Simulation summary

The reaction ZnEt2 → ZnEt* + Et* (dissociative adsorption) on clean w-ZnO(10-10) (A = 1.34 nm² per surface cell) was studied in r2SCAN+rVV10, where its r(Zn-O), bond formed, in the product geometry equals 2.14 Å and its r(C-Zn), bond formed, in the product geometry equals 2.00 Å.
The reaction La-O-H* + ZnEt2 → La-O-ZnEt* + C2H6 (next cycle's ligand exchange; following O-H* + LaCp3 → O-La(C5H5)2* + CpH and then O-La(C5H5)2* + H2O → O-La(C5H5)(OH)* + CpH and then O-La(C5H5)(OH)* + H2O → O-La(OH)2* + CpH; the grafted La is bonded to two O and two OH of the surface) on α-cristobalite SiO2(101) slab with 4.9 single Si–OH groups per square nanometer of surface (in-plane supercell area of 1.63 nm²) was studied in r2SCAN+rVV10 (remark: the starting surface has a lower form), where its length of the new zinc–oxygen bond in the reaction product equals 1.97 Å.